amorphous Ga-Zn mixed oxide with a molar Ga-to-Zn ratio of 1:1, O atom (bonded to 2 Ga and 1 Zn at 1.85 to 1.98 Å), melt-quench model no. 8, without defects | r2SCAN with semicore states (remark: such values missed their lab check; a learned potential made the glass) | C_Q (e²qQ/h) of ¹⁷O: 3.86 MHz
amorphous Ga-Zn mixed oxide with a molar Ga-to-Zn ratio of 5:1, O atom (bonded to 3 Ga; 3.43 Å from the defect) at an O vacancy with one H 2.9 Å away (charge -1; as H on metal; the missing O was bonded to 3 Ga; the metals nearest to the vacant site are Ga at 1.6 Å, Ga at 1.6 Å, Ga at 2.1 Å, Ga at 3.4 Å and Ga at 3.4 Å) | HSE06 on r2SCAN geometries (remark: such values missed their lab check; a learned potential made the glass; metals trap two of the electrons) | C_Q (e²qQ/h) of ¹⁷O: 6.09 MHz
amorphous In-Ga-Zn-O (In:Ga:Zn = 2:3:1), O atom (bonded to 2 In and 2 Ga; 2.74 Å from the defect) at an O vacancy (charge +2; the missing O was bonded to 1 In and 2 Ga; nearest metals Ga at 1.9 Å, Ga at 2.3 Å, In at 2.5 Å, In at 3.0 Å and Ga at 3.2 Å) | r2SCAN (remark: such values missed their lab check; a learned potential made the glass) | C_Q (e²qQ/h) of ¹⁷O: -1.84 MHz | electric field gradient asymmetry parameter: 0.58
amorphous In-Ga-Zn oxide (In:Ga:Zn = 1:3:6), O atom (bonded to 1 In, 1 Ga and 1 Zn; 3.48 Å from the defect) at an O vacancy (charge 0; the missing O was bonded to 1 In, 1 Ga and 2 Zn; nearest metals Zn at 1.6 Å, Zn at 1.7 Å, In at 2.2 Å, Ga at 2.4 Å and Zn at 2.8 Å) | r2SCAN (remark: such values missed their lab check; a learned potential made the glass) | C_Q (e²qQ/h) of ¹⁷O: 3.28 MHz | electric field gradient asymmetry parameter: 0.04
amorphous In-Ga-Zn-O (In:Ga:Zn = 3:1:1), O atom (bonded to 2 In and 1 Ga; 3.60 Å from the defect) at an O vacancy holding one H (charge +1; as H on metal; the missing O was bonded to 2 In and 2 Zn; nearest metals Zn at 1.7 Å, Zn at 1.8 Å, In at 2.5 Å, In at 2.7 Å and Zn at 3.6 Å) | r2SCAN (remark: such values missed their lab check; a learned potential made the glass) | C_Q (e²qQ/h) of ¹⁷O: 6.04 MHz | electric field gradient asymmetry parameter: 0.28
Ga2O3 in the amorphous phase, O atom (bonded to 3 Ga; 3.81 Å from the defect) at an O vacancy (charge +2; the missing O was bonded to 3 Ga; nearest metals Ga at 1.6 Å, Ga at 2.0 Å, Ga at 2.1 Å, Ga at 3.6 Å and Ga at 3.6 Å) | LAK on r2SCAN geometries (remark: such values missed their lab check; a learned potential made the glass; includes a lasting rearrangement of the glass) | C_Q (e²qQ/h) of ¹⁷O: 6.34 MHz
amorphous Ga-Zn mixed oxide with a molar Ga-to-Zn ratio of 1:2, O atom (of a hydroxyl; neighbours Zn at 1.96 Å (which has 4 O), Zn at 2.02 Å (4 O), Zn at 2.27 Å (4 O); H at 0.990 Å; 0.99 Å from the defect) at interstitial H (charge +1; as a hydroxyl; nearest metals Zn at 2.3 Å, Zn at 2.5 Å, Ga at 2.6 Å, Zn at 2.8 Å and Ga at 2.9 Å) | HSE06 on r2SCAN geometries (remark: such values missed their lab check; a learned potential made the glass; includes a lasting rearrangement of the glass) | C_Q (e²qQ/h) of ¹⁷O: -4.27 MHz | electric field gradient asymmetry parameter: 0.23
amorphous In-Zn oxide (In:Zn = 1:1), O atom (bonded to 3 In and 1 Zn at 1.90 to 2.28 Å), defect-free, quenched sample 5 | LAK on r2SCAN geometries (remark: such values missed their lab check; a learned potential made the glass) | C_Q (e²qQ/h) of ¹⁷O: -2.08 MHz
amorphous In-Zn mixed oxide with a molar In-to-Zn ratio of 2:1, O atom (bonded to 3 In; 2.65 Å from the defect) at an O vacancy holding two H (charge +2; as one H on metal and a hydroxyl; the missing O was bonded to 3 In and 1 Zn; nearest metals In at 2.1 Å, In at 2.1 Å, In at 2.6 Å, Zn at 2.9 Å and In at 3.2 Å) | r2SCAN (remark: such values missed their lab check; a learned potential made the glass) | C_Q (e²qQ/h) of ¹⁷O: 5.28 MHz | electric field gradient asymmetry parameter: 0.54
amorphous In-Ga-Zn-O (In:Ga:Zn = 1:4:1), O atom (bonded to 1 In and 3 Ga; 3.34 Å from the defect) at an O vacancy holding one H (charge -1; as H on metal; the missing O was bonded to 1 In and 2 Ga; nearest metals In at 1.8 Å, Ga at 1.8 Å, Ga at 2.4 Å, Ga at 3.2 Å and Ga at 3.3 Å) | HSE06 on r2SCAN geometries (remark: such values missed their lab check; a learned potential made the glass; metals trap two of the electrons, and in HSE06 such forms are almost never as stable as charge +1) | C_Q (e²qQ/h) of ¹⁷O: 3.11 MHz
amorphous In-Ga-Zn oxide (In:Ga:Zn = 4:1:1), O atom (bonded to 2 In and 1 Ga; 2.45 Å from the defect) at interstitial H (charge -1; as H on metal; nearest metals Ga at 1.6 Å, Zn at 1.8 Å, In at 2.5 Å, Zn at 2.7 Å and Ga at 3.1 Å) | r2SCAN (remark: such values missed their lab check; a learned potential made the glass; usually not the lowest form at this charge; includes a lasting rearrangement of the glass) | C_Q (e²qQ/h) of ¹⁷O: 5.09 MHz | electric field gradient asymmetry parameter: 0.41
amorphous In-Ga mixed oxide with a molar In-to-Ga ratio of 1:5, O atom (bonded to 3 Ga; 2.50 Å from the defect) at interstitial H (charge -1; as H on metal; nearest metals Ga at 1.5 Å, Ga at 2.3 Å, Ga at 2.9 Å, Ga at 3.3 Å and In at 3.4 Å) | LAK on r2SCAN geometries (remark: such values missed their lab check; a learned potential made the glass; usually not the lowest form at this charge) | C_Q (e²qQ/h) of ¹⁷O: 5.53 MHz